Calculated properties

Calculations on interstitial Cl in amorphous In-Ga-Zn-O with an In:Ga:Zn atomic ratio of 1:1:4 (mean over sites) with DD-PBE0 + transition-state theory with r2SCAN prefactors (remark: a learned potential made the glass; not checked against measurements; a lower hop is often missed; one hop doesn't show how mobile it is) yield a log10 of the Cl hopping rate in s⁻¹ over the lowest barrier, charge state -1, at 100 °C of -8.8, a log10 of the Cl hopping rate in s⁻¹ over the lowest barrier, charge state -1, at 250 °C of -2.8 and a log10 of the Cl hopping rate in s⁻¹ over the lowest barrier, charge state -1, at 400 °C of 0.5. Calculations on an O vacancy holding one H in amorphous In-Ti oxide (In:Ti = 5:1) (mean over sites) with HISS + transition-state theory with r2SCAN prefactors (remark: a learned potential made the glass; not checked against measurements; in r2SCAN it would probably ionise first at some sites) yield a base-10 logarithm of the transition-state-theory rate (per second) of the lowest-barrier H hop between metal neighbors, q = +1, 100 °C of -6.2, a base-10 logarithm of the transition-state-theory rate (per second) of the lowest-barrier H hop between metal neighbors, q = +1, 250 °C of -0.6 and a base-10 logarithm of the transition-state-theory rate (per second) of the lowest-barrier H hop between metal neighbors, q = +1, 400 °C of 2.4. With HSE06 + transition-state theory with r2SCAN prefactors, we obtain for Cl on O's site in amorphous In-Ga-Zn oxide (In:Ga:Zn = 1:2:1) (mean over sites) (remark: a learned potential made the glass; not checked against measurements; a lower hop is often missed; one hop doesn't show how mobile it is) a log10 of the Cl hopping rate in s⁻¹ over the lowest barrier, charge state +1, at 100 °C of -16.4, a log10 of the Cl hopping rate in s⁻¹ over the lowest barrier, charge state +1, at 250 °C of -8.1 and a log10 of the Cl hopping rate in s⁻¹ over the lowest barrier, charge state +1, at 400 °C of -3.5. With HSE06 (relaxed in HSE06) + transition-state theory with r2SCAN prefactors, we obtain for hydrogen interstitial defect in a-In-Ge-O, In/Ge = 5/1 (mean over sites) (remark: a learned potential made the glass; not checked against measurements; in r2SCAN it would probably ionise first at some sites) a base-10 logarithm of the transition-state-theory rate (per second) of the lowest-barrier H hop between metal neighbors, q = -1, 100 °C of 3.0, a base-10 logarithm of the transition-state-theory rate (per second) of the lowest-barrier H hop between metal neighbors, q = -1, 250 °C of 5.9 and a base-10 logarithm of the transition-state-theory rate (per second) of the lowest-barrier H hop between metal neighbors, q = -1, 400 °C of 7.5. Calculations on V_O in a-In-Mg-Zn-O (In:Mg:Zn = 3:1:2) (mean over sites) with DD-PBE0 + transition-state theory with r2SCAN prefactors (remark: a learned potential made the glass; not checked against measurements) yield a log10 of the vacancy jump rate in Hz at 100 °C, lowest-barrier jump, charge state +2 of 2.7, a log10 of the vacancy jump rate in Hz at 250 °C, lowest-barrier jump, charge state +2 of 5.7 and a log10 of the vacancy jump rate in Hz at 400 °C, lowest-barrier jump, charge state +2 of 7.3. Calculations on hydrogen interstitial defect in a-In-Y-O, In/Y = 5/1 (mean over sites) with DD-PBE0 + transition-state theory with r2SCAN prefactors (remark: a learned potential made the glass; not checked against measurements; in r2SCAN it would probably ionise first at some sites) yield a base-10 logarithm of the transition-state-theory rate (per second) of the lowest-barrier H hop between metal neighbors, q = -1, 100 °C of 2.1, a base-10 logarithm of the transition-state-theory rate (per second) of the lowest-barrier H hop between metal neighbors, q = -1, 250 °C of 5.2 and a base-10 logarithm of the transition-state-theory rate (per second) of the lowest-barrier H hop between metal neighbors, q = -1, 400 °C of 6.9. Calculations on V_O in a-Al-Sn-Zn-O (Al:Sn:Zn = 1:2:4) (mean over sites) with r2SCAN + transition-state theory (remark: a learned potential made the glass; not checked against measurements) yield a log10 of the vacancy jump rate in Hz at 100 °C, lowest-barrier jump, charge state +2 of 4.9, a log10 of the vacancy jump rate in Hz at 250 °C, lowest-barrier jump, charge state +2 of 7.2 and a log10 of the vacancy jump rate in Hz at 400 °C, lowest-barrier jump, charge state +2 of 8.5. Calculations on substitutional hydrogen on an oxygen site, H_O, in amorphous gallium tin zinc oxide (Ga:Sn:Zn = 1:2:4) (mean over sites) with r2SCAN + transition-state theory (remark: a learned potential made the glass; not checked against measurements) yield a log10(rate/s⁻¹) at T = 100 °C, hydroxyl formation from H bound to metal, lowest-barrier hop, defect charge +1 of -3.6, a log10(rate/s⁻¹) at T = 250 °C, hydroxyl formation from H bound to metal, lowest-barrier hop, defect charge +1 of 1.2 and a log10(rate/s⁻¹) at T = 400 °C, hydroxyl formation from H bound to metal, lowest-barrier hop, defect charge +1 of 4.0. With r2SCAN + transition-state theory, we obtain for interstitial F in amorphous Ga-Zn oxide (Ga:Zn = 1:2) (mean over sites) (remark: a learned potential made the glass; not checked against measurements; a lower hop is often missed; one hop doesn't show how mobile it is) a log10 of the F hopping rate in s⁻¹ over the lowest barrier, charge state -1, at 100 °C of 1.7, a log10 of the F hopping rate in s⁻¹ over the lowest barrier, charge state -1, at 250 °C of 4.9 and a log10 of the F hopping rate in s⁻¹ over the lowest barrier, charge state -1, at 400 °C of 6.7. With DD-PBE0 + transition-state theory with r2SCAN prefactors, we obtain for oxygen interstitial defect in a-Ga-Zn-O, Ga/Zn = 1/1 (mean over sites) (remark: a learned potential made the glass; not checked against measurements; it may sooner change its charge at most sites; a lower hop is often missed) a decimal logarithm of the lowest-barrier hop rate per second for the O–O dimer bond shifting to another pair of O, charge 0, at 100 °C of -7.4, a decimal logarithm of the lowest-barrier hop rate per second for the O–O dimer bond shifting to another pair of O, charge 0, at 250 °C of -1.5 and a decimal logarithm of the lowest-barrier hop rate per second for the O–O dimer bond shifting to another pair of O, charge 0, at 400 °C of 1.7. With DD-PBE0 + transition-state theory with r2SCAN prefactors, we obtain for oxygen vacancy in amorphous indium–silicon oxide (In:Si atomic ratio 5:1) (mean over sites) (remark: a learned potential made the glass; not checked against measurements; in r2SCAN it would probably ionise first at most sites; a larger cell would probably lower r2SCAN's barrier at most sites) a log10 of the vacancy jump rate in Hz at 100 °C, lowest-barrier jump, charge state 0 of -6.1, a log10 of the vacancy jump rate in Hz at 250 °C, lowest-barrier jump, charge state 0 of -0.6 and a log10 of the vacancy jump rate in Hz at 400 °C, lowest-barrier jump, charge state 0 of 2.5. With HSE06 + transition-state theory with r2SCAN prefactors, we obtain for the Cl_O defect in a-In-Ga-Zn-O with a cation ratio of In:Ga:Zn = 2:1:2 (mean over sites) (remark: a learned potential made the glass; not checked against measurements; a lower hop is often missed; one hop doesn't show how mobile it is) a log10 of the Cl hopping rate in s⁻¹ over the lowest barrier, charge state +1, at 100 °C of -6.1, a log10 of the Cl hopping rate in s⁻¹ over the lowest barrier, charge state +1, at 250 °C of -0.8 and a log10 of the Cl hopping rate in s⁻¹ over the lowest barrier, charge state +1, at 400 °C of 2.1.